Calculated properties

At the MACE-MPA-0 (machine-learned potential) level, IrCo2Ga (F-43m) shows a shear modulus (Hill average) of 53.10 GPa, a Young's modulus (Hill average) of 146.9 GPa, an elastic constant C11 of 230.4 GPa, an elastic constant C12 of 198.6 GPa, an elastic constant C44 of 111.8 GPa and a Poisson's ratio (Hill average) of 0.383.
At the MACE-MPA-0 (machine-learned potential) level, ZrCoHg (P-62m) shows a shear modulus (Hill average) of 31.64 GPa, a Young's modulus (Hill average) of 87.99 GPa, an elastic constant C11 of 154.3 GPa, an elastic constant C12 of 121.7 GPa, an elastic constant C13 of 120.5 GPa and an elastic constant C33 of 174.0 GPa.
At the MACE-MPA-0 (machine-learned potential) level, Au3Ag2In2 (C2/m) shows a shear modulus (Hill average) of 12.31 GPa, a Young's modulus (Hill average) of 34.69 GPa, a Poisson's ratio (Hill average) of 0.409, a longitudinal speed of sound in a polycrystal of 2.568 km/s, a transverse speed of sound in a polycrystal of 1.006 km/s and an elastic Debye temperature of 124.6 K.
According to SevenNet-0+D3(BJ) (machine-learned potential), HgZn3Se4 (Cm) has a shear modulus (Hill average) of 16.92 GPa, a Young's modulus (Hill average) of 46.30 GPa and a Poisson's ratio (Hill average) of 0.368.